First-principles data

* MoS2, sheet, -2.4% biaxial strain in its plane: RPBE (remark: without LO-TO splitting) highest phonon wavenumber at q = 0 (without LO–TO splitting) 461 1/cm
* GeBi2Te4, 2D form: PBE (remark: without LO-TO splitting) highest phonon wavenumber at q = 0 (without LO–TO splitting) 148 1/cm
* Co2CuAl (P4/mmm, tetragonal): EAM (force field) (remark: without LO-TO splitting) highest phonon wavenumber at q = 0 (without LO–TO splitting) 307 1/cm
* HfGeO4 (Cmmm): r2SCAN (remark: without LO-TO splitting) highest phonon wavenumber at q = 0 (without LO–TO splitting) 828 1/cm
* Y4Sc2InBN8 (Pm, monoclinic): PET-OMat-S (machine-learned potential) (remark: without LO-TO splitting) highest phonon wavenumber at q = 0 (without LO–TO splitting) 1652 1/cm
* ordered MgSn0.5Ge0.5O3 (R3, rhombohedral): PBEsol (remark: without LO-TO splitting) highest phonon wavenumber at q = 0 (without LO–TO splitting) 648 1/cm
* ordered Ga0.5Al0.5Sb (P3m1, trigonal): LDA (remark: without LO-TO splitting) highest phonon wavenumber at q = 0 (without LO–TO splitting) 324 1/cm
* Rb3BrI2 (P4/mmm), on the lattice of Cs3BrI2: LDA (remark: without LO-TO splitting) highest phonon wavenumber at q = 0 (without LO–TO splitting) 94 1/cm